First-principles data

HISS run on magnesium vanadium oxide MgV₄O₁₀ (Amm2), Cr incorporated on the vanadium sublattice (8-fold site), 25% Cr finished: net spin magnetic moment per cell = 3 Bohr magnetons, highest spin magnetic moment among all atomic sites = 1.003 Bohr magnetons
LDA (VWN) run on Ni₃Zn₃Ga intermetallic (R3̄m) finished: calculated energy band gap = 0.00 eV
DFT-r2SCAN run on calcium molybdenum oxide Ca₆MoO₈ (Fm3̄m) finished: electronic density of states near the Fermi level (within about 0.4 eV) = 0.233 states/eV per atom, spin polarisation in the vicinity of the Fermi level = 100 %, highest spin magnetic moment among all atomic sites = 1.244 Bohr magnetons
DSH run on NiBa₂Te₄O₁₀Cl₂ (P1̄), neutral vacancy on the Te sublattice (3-fold site), 38-atom cell (remark: doubtful) finished: calculated largest gap near E_F = 2.585 eV
MACE-MPA-0 (machine-learned potential) run on Co₅Pt₂ intermetallic (C2/m), (100)-oriented surface, 8.0 Å film finished: γ_surf = 2.46 J m-2
DFT (LDA) run on In4SbTe3 (I4/mmm) finished: calculated energy band gap = 0.00 eV
DFT-r2SCAN run on CuIn3 (P21/m), (010) surface, 15.8 Å film finished: γ_surf = 0.63 J m-2
DFT-HSE06 run on Al₄Ga₃P₂As₅ (I4̄m2), neutral vacancy on the Ga sublattice (next to 2 As and 2 P), 28-atom cell finished: calculated largest gap near E_F = 1.631 eV, calculated E_LUMO − E_HOMO = 0.000 eV